Computed values

r2SCAN meta-GGA run on Si3Ge (P-4m2) doped with arsenic to 3.8×10²⁰ cm⁻³ (1.04% of the silicon sites), ordered alloy host, neutral dopants in a periodic supercell, site with 2 Si and 2 Ge neighbors, lattice fixed at undoped r2SCAN values, C2v site, without spin-orbit coupling (remark: the same calculation in HSE06 missed its lab check; another form is close in energy, and other methods may prefer it) finished: calculated ΔEg on doping (host-like band edges) = -0.004 eV
LAK on r²SCAN+rVV10 geometries run on 2H-MoTe2:O (P63/mmc, [O] = 2.6×10²⁰ cm⁻³, 1% of Te sites), bulk layered structure, periodically repeated neutral impurities, r2SCAN+rVV10 lattice of the pure host, spin-orbit coupling not included (remark: the same calculation in HSE06 missed its lab check) finished: calculated ΔEg on doping (host-like band edges) = -0.015 eV
TASK on r²SCAN+rVV10 geometries run on 2H-WSe2:Os (P63/mmc, [Os] = 6.7×10²⁰ cm⁻³, 4.17% of W sites), layered bulk, q = 0 dopants in a periodic supercell, cell fixed at the host r2SCAN+rVV10 lattice, dopant site mm2, spin-orbit coupling not included (remark: not checked against measurements; other states lie between the host-like edges) finished: calculated ΔEg on doping (host-like band edges) = 0.095 eV
LAK on r²SCAN geometries run on ZnTe (F-43m) with I on 6.25% of the Te sites (1.1×10²¹ cm⁻³), periodic array of neutral dopants, at the undoped r2SCAN+rVV10 lattice, no spin-orbit coupling (remark: the same calculation in HSE06 missed its lab check) finished: calculated ΔEg on doping (host-like band edges) = -0.005 eV